First-principles data

[HSE06] GaAlIn2P2As2 in Fmm2, orthorhombic (remark: doubtful: it includes the strain energy of another functional's geometry): E_mix (ref. InGaPAs and InAlPAs, both Pmm2) = 0.729 meV/atom